{"compound": "YGa", "space_group": "Cmcm", "method": "r²SCAN", "Curie point Tc [K]": 76, "mean-field estimate of the ordering temperature [K]": 85, "θCW [K]": 85, "magnon band width [meV]": 224}